Simulation summary

formula, theory, favoured charge state q for EF in the middle of the gap [e]
Ni_Se in free-standing monolayer 2H-WSe2, rev-vdW-DF2, 0.00
Ni_Mo in free-standing monolayer 2H-MoS2, r²SCAN+rVV10, 0.00
niobium atom replacing tungsten next to a missing sulfur atom in a free-standing 2H-WS2 monolayer, rev-vdW-DF2, -1